DFT results

We ran r²SCAN on Pd13Mg2 (P-1, no. 2) and found that its mean atomic volume is 15.1 A^3/atom. When Pt5B2 (C2/c, no. 15) is calculated with r²SCAN, the nearest-neighbour bond length d(Pt–B) is 2.12 Å. We ran r²SCAN on CuLaSi3 (Cmmm, no. 65) and found that its plasma energy ħω_p is 3.85 eV, its Fermi velocity v_F (rms) is 6.85 ×10⁵ m/s, its product of electrical resistivity ρ and carrier mean free path λ is 24.4 ×10⁻¹⁶ Ω m², its lowest Drude plasma frequency is 2.18 eV, its plasma frequency along the direction where it is highest is 4.57 eV and its ρλ along the most favorable axis is 18.5 ×10⁻¹⁶ Ω m². When Ba2CmF8 (C2/m) is calculated with r2SCAN shifted to the HSE06 gap, the refractive index n_b at 589 nm is 1.73, the refractive index n for 589 nm light polarised at 6° to the c axis is 1.78 and the refractive index n for 589 nm light polarised nearly normal to the b–c plane is 1.86. When Ga6PtLa (P4/mmm, no. 123) is calculated with r²SCAN, the interband part of Im ε(ω) at a photon energy of 0.5 eV is 67, the interband part of Im ε(ω) at a photon energy of 0.75 eV is 44, the interband part of Im ε(ω) at a photon energy of 1 eV is 35, the interband part of Im ε(ω) at a photon energy of 1.25 eV is 31, the interband part of Im ε(ω) at a photon energy of 1.5 eV is 24 and the interband part of Im ε(ω) at a photon energy of 2 eV is 24. When Ca2GeSi (P21/m) is calculated with r²SCAN, the unscreened free-carrier plasma energy ħω_p is 2.81 eV, the unscreened plasma energy (minimum over polarisation directions) is 2.01 eV, the lowest volume plasmon energy E_p is 13.11 eV, the α_s (opaque sample) is 62 %, the light transmittance τ_v of a 10 nm layer is 32 % and the width of the energy range where the principal components of Re ε differ in sign is 0.04 eV. We ran r²SCAN on CaLaSi3 (Cmcm) and found that its ⟨V_Bader⟩(Ca) is 14.9 Å³, its ⟨V_Bader⟩(La) is 22.9 Å³ and its ⟨V_Bader⟩(Si) is 24.7 Å³. We ran r2SCAN+rVV10 on La3As2Se (P-3m1) (remark: metallic, and in good metals electrons carry most of the heat) and found that its B/G ratio is 1.71, its longitudinal speed of sound is 4.58 km s⁻¹, its shear sound velocity is 2.63 km s⁻¹, its Debye velocity is 2.92 km s⁻¹, its Debye temperature θ_D is 283 K and its κ_ph,min is 0.58 W/m-K. When SnBi3Rb3S8 (R-3m, no. 166) is calculated with r2SCAN+rVV10, the calculated energy gap is 1.32 eV. When In7Ag2Ca3 (R-3m, no. 166) is calculated with r²SCAN, the mean Bader charge on calcium atoms is 1.36 e, the mean Bader charge on silver atoms is -0.55 e and the mean Bader charge on indium atoms is -0.43 e. When In3ZnSc4 (P4/mmm, no. 123) is calculated with r²SCAN, the unscreened free-carrier plasma energy ħω_p is 3.14 eV, the unscreened plasma energy (minimum over polarisation directions) is 1.66 eV, the lowest volume plasmon energy E_p is 12.97 eV, the quasi-static Q_LSPR (−ε_1/ε_2) at 633 nm is 0.01, the α_s (opaque sample) is 45 % and the light transmittance τ_v of a 10 nm layer is 25 %. When ScF3 (P6/mmm, no. 191) is calculated with HSE06, the calculated smallest direct gap is 9.16 eV and the calculated fundamental gap including spin–orbit effects is 8.79 eV. When Rb2TlInCl6 (P21/c) is calculated with r2SCAN+rVV10, the EFG tensor eigenvalue V_zz for In is 1.29 ×10²¹ V/m², the η_Q(In) is 0.59, the unsigned quadrupole coupling constant (QCC) of In is 24.1 MHz and the In NQR frequency ν_NQR (highest line) is 3.90 MHz. When CaNi4B4 (P42/n) is calculated with r²SCAN, the orbital-resolved DOS at E_F for Ca 3d (eV⁻¹ per Ca atom) is 0.27, the orbital-resolved DOS at E_F for Ni 3d (eV⁻¹ per Ni atom) is 0.55 and the orbital-resolved DOS at E_F for B 2p (eV⁻¹ per B atom) is 0.29. We ran r2SCAN+rVV10 on Bi2SnIn3 (C2/c, no. 15) and found that its DOS at E_F is 0.47 per eV per atom. We ran r²SCAN on Co2SrSi2 (Fddd, no. 70) and found that its unsigned quadrupole coupling constant (QCC) of Co is 29.7 MHz, its Co NQR frequency ν_NQR (highest line) is 6.20 MHz, its EFG tensor eigenvalue V_zz for Si is 5.48 ×10²¹ V/m² and its η_Q(Si) is 0.53.